Al4PbSrTe8 (P422, No. 89) by PBEsol (remark: doubtful: it includes the strain energy of another functional's geometry) → formation enthalpy -0.59 eV per atom
ScGeSbTe4 (Cccm, No. 66) by PBE → formation enthalpy -0.38 eV per atom
Ga4N3P (P-6m2) by PET-OMat-S+D3(BJ) (machine-learned potential) → formation enthalpy 0.31 eV per atom
Ir2RhAl3 (P4/mmm) by PET-OMat-S (machine-learned potential) → formation enthalpy -1.00 eV per atom
ordered Sc0.6In0.4N (I4/mmm, No. 139) by PBEsol → formation enthalpy -1.17 eV per atom
VCoPb2O6 (Pmm2, No. 25) by PBEsol → formation enthalpy -1.53 eV per atom
lead indium niobate (Pb2InNbO6) (Amm2, No. 38) by PBE (remark: doubtful: it includes the strain energy of another functional's geometry) → formation enthalpy -1.74 eV per atom
WMo3Te8 (Pm) by PBE+D3(BJ) → formation enthalpy -0.22 eV per atom
ordered CoPdGe0.5Si1.5 (Pm, No. 6) by PBEsol → formation enthalpy -0.58 eV per atom
Sn2HfGeN4 (Cm) by PBEsol (remark: doubtful) → formation enthalpy -0.39 eV per atom
ZnGeO2 (P4/nmm, No. 129) by LDA → formation enthalpy -1.22 eV per atom
ordered PdGe0.5Si0.5 (Pmma, No. 51) by LDA (remark: doubtful: it includes the strain energy of another functional's geometry) → formation enthalpy -0.47 eV per atom
ZnPbCs2Br6 (I4/m, No. 87) by PBE → formation enthalpy -1.34 eV per atom
HfTaGe2 (P4/mmm) by PBEsol → formation enthalpy -0.29 eV per atom
RePtSe4 (P2/m, No. 10) by rev-vdW-DF2 → formation enthalpy -0.14 eV per atom
SnSi3O8 (C2) by LDA (remark: doubtful: it includes the strain energy of another functional's geometry) → formation enthalpy -2.65 eV per atom
PdPt3Si4 (Pm, No. 6) by MACE-MPA-0 (machine-learned potential) → formation enthalpy -0.66 eV per atom
Hg2SeTe (P3m1) by PET-OMat-S (machine-learned potential) → formation enthalpy -0.16 eV per atom
Sn2Sc2O7 (Fd-3m, No. 227) by MACE-MPA-0 (machine-learned potential) → formation enthalpy -2.55 eV per atom
ordered Sr0.5Ba0.5ZrO3 (Pmm2, No. 25) by r²SCAN (remark: doubtful: it includes the strain energy of another functional's geometry) → formation enthalpy -3.61 eV per atom
Sb3Ga3N4As2 (P3m1, No. 156) by PET-MAD-S 1.6 (machine-learned potential) → formation enthalpy 0.28 eV per atom
CdZn3O4 (P3m1) by r²SCAN+D3(BJ)-ATM → formation enthalpy -1.49 eV per atom
SnSiTe (P4/nmm, No. 129) by r²SCAN+rVV10 → formation enthalpy 0.21 eV per atom
CoPt5GeSi5 (Pm) by PET-OMat-S (machine-learned potential) → formation enthalpy -0.53 eV per atom
MoCrB8 (C2/m, No. 12) by r²SCAN (remark: doubtful: it includes the strain energy of another functional's geometry) → formation enthalpy -0.19 eV per atom
Sn6CuAu5 (P-3m1, No. 164) by r²SCAN → formation enthalpy -0.12 eV per atom
ordered SnZrS0.5Se3.5 (P3m1, No. 156) by LDA (remark: doubtful: it includes the strain energy of another functional's geometry) → formation enthalpy -0.87 eV per atom
ordered Sn0.5Ge0.5S0.5Te0.5 (R3m, No. 160) by rev-vdW-DF2 → formation enthalpy -0.31 eV per atom
NbBiLi2O6 (R3, No. 146) by revTPSS (remark: doubtful: it includes the strain energy of another functional's geometry) → formation enthalpy -1.81 eV per atom
ordered Pd3Li3ZnSn0.5Ge0.5 (Fmm2, No. 42) by PET-OMat-S (machine-learned potential) → formation enthalpy -0.46 eV per atom
TiWRu2 (P4/mmm) by PBEsol → formation enthalpy -0.26 eV per atom
CoPdCuIn (F-43m) by r²SCAN (remark: doubtful: it includes the strain energy of another functional's geometry) → formation enthalpy -0.01 eV per atom